[r2SCAN] SrP7 (001) surface [P2_1/c], P termination above P, P, P, P and P: work function Φ = 4.4 eV
[r2SCAN] TbRh2B2C (101) surface [I4/mmm], Tb termination above Rh: work function Φ = 3.2 eV
[r2SCAN] Sc6CoAl2 (0001) surface [P-62m], Sc3Co termination above Sc3Al2: work function Φ = 3.0 eV
[r2SCAN] Pd5Ga3 (010) surface [Pbam], PdGa termination above Pd: work function Φ = 4.6 eV